bilayer of boron phosphide on MoSSe (Se-Mo-S from the bottom) midway between AbA Ba and AbA Cb stacking, stacking sequence read from the bottom up, capital letters denote anions, lattice-matched by strain
functional: HSE06-D3(BJ) on r²SCAN+rVV10 geometries
remark: not checked against measurements; sensitive to the layer spacing, which this method didn't relax
ΔE w.r.t. AbA Ba stacking: -5.49 meV per unit cell